Compound	Space group	Method	D$_{calc}$ [g/cc]	Average distance from each atom to its closest neighbor [Å]	a-axis lattice constant [Å]	Lattice parameter b [Å]	c [Å]	Average of the 12 shortest interatomic distances from the Co site [Å]
orthorhombic Co$_{3}$Pd	Cmmm, no. 65	PBEsol	10.14	2.536	5.077	7.129	2.563	2.541